Calculated properties

When Co<sub>5</sub>Cu (space group P-62m, No. 189) is calculated with EAM (force field), the elastic constant C44 is 61.50 GPa and the Poisson's ratio (Hill average) is 0.336. When cadmium tin phosphide (CdSnP<sub>2</sub>) (space group R3m, No. 160) is calculated with MACE-MPA-0 (machine-learned potential), the elastic constant C44 is 13.33 GPa. We ran PET-OMat-S (machine-learned potential) on Zr2Ti2C3N (space group R3m) and found that its elastic constant C44 is 166.1 GPa and its Poisson's ratio (Hill average) is 0.212. We ran MACE-MPA-0 (machine-learned potential) on HfZrZn (space group I4mm) and found that its elastic constant C44 is 85.39 GPa, its Poisson's ratio (Hill average) is 0.337, its longitudinal speed of sound in a polycrystal is 4.241 km/s, its transverse speed of sound in a polycrystal is 2.102 km/s and its elastic Debye temperature is 258.8 K.